Simulation summary

## glassy InGaZnO$_{4}$, Ga atom (bonded to 4 O; 2.36 Å from the defect) at an O vacancy (charge +2; the missing O was bonded to 3 In and 1 Ga; nearest metals In at 2.2 Å, Ga at 2.4 Å, In at 2.4 Å, In at 2.6 Å and Ga at 3.4 Å)
LAK on r2SCAN geometries results
remark: such values missed their lab check; a learned potential made the glass
⁷¹Ga NMR quadrupolar coupling parameter C_Q: -21.6 MHz